Computed values

GGA-PBEsol gives Ti2PbC in P63/mmc (remark: not checked against measurements) a square of the intraband plasma energy along the a axis of 25.0 eV² and a c-axis Drude plasma energy squared of 7.63 eV². r²SCAN + spin-orbit coupling gives half-Heusler MgAuSn (remark: not checked against measurements) a squared free-carrier (Drude) plasma energy of 40.7 eV². r²SCAN predicts that D022 Al3Ti (TiAl3 prototype, Pearson symbol tI8) (remark: not checked against measurements) has a square of the intraband plasma energy along the a axis of 20.7 eV² and a c-axis Drude plasma energy squared of 17.1 eV². GGA-PBEsol gives L12-ordered CuAu3 (remark: not checked against measurements) a squared free-carrier (Drude) plasma energy of 48.3 eV².